Computed values

## ordered Hf₀.₅Zr₀.₅O₂ (Pc), Ti substitutional on Hf next to a Sr substitutional on Hf, long-range-ordered alloy
HSE results
remark: the host may rearrange around Sr_Hf–Ti_Hf(+1); a lower state of Sr_Hf–Ti_Hf(+1) may be missing; the host may rearrange around Sr_Hf(+1)
binding energy (positive if they attract) (Sr_Hf(+1) + Ti_Hf(0) → Sr_Hf–Ti_Hf(+1)): 0.70 eV

## Fe₅Si₂B (I4/mcm), (110) surface plane, terminated by 2 Fe over Si
r²SCAN results
work function: 4.5 eV